crystal & symmetry & case & method & remark & result \\
\hline
SrNi2F6 & P-31m & Cu substituting for Ni, 1 in 6 & PBEsol & - & net spin moment of the cell 11 μB; largest spin moment on one atom 1.701 μB \\
Li3SbNi2O6 & C2/m & V_Ni× defect, 36-atom cell, from the pure elements & PBEsol & - & formation energy 0.74 eV \\
La3AgO6 & P2/m & - & HSE06 & doubtful & calculated widest gap near the Fermi level 2.440 eV \\
Sr4Ru2CoNiSi4 & I-42m & - & r2SCAN+rVV10 & - & volume 23.7 Å³/atom \\
ScV2B6 & P6/mmm & - & PBEsol & - & bulk modulus 261 GPa \\
NaAgMnTe2 & P3m1 & - & LDA & not the ground state & largest spin moment on one atom 4.094 μB \\
Lu2GeSiO7 & Cm & H_i× defect, 33-atom cell & HSE06 & - & calculated widest gap near the Fermi level 3.834 eV; calculated gap between filled and empty levels 1.434 eV; net spin moment of the cell 1 μB; largest spin moment on one atom 0.176 μB \\
Ga7AlTe4Se4 & P3m1 & Ge_Ga defect (site 5 of 7), 1 in 21 & rVV10 & - & substitution energy 1.05 eV \\
CsKIn2I4 & P2/m & V_I× defect (next to 1 Cs, 3 In and 2 K), 32-atom cell & HSE06 & - & mean outward shift of the defect site's first shell of neighbours -0.175 Å; largest shift of a host atom 0.879 Å \\
Ag4AuSn & C2/m & - & WC & - & density of states within about 0.4 eV of the Fermi level 0.288 states/eV per atom \\
IrCoGe4 & P4/mmm & Pt_Ir defect, 1 in 4 & HSE03 & - & density of states within about 0.4 eV of the Fermi level 0.272 states/eV per atom \\
ZnPb3S3Se & Amm2 & - & HSE06 & - & calculated band gap 0.60 eV \\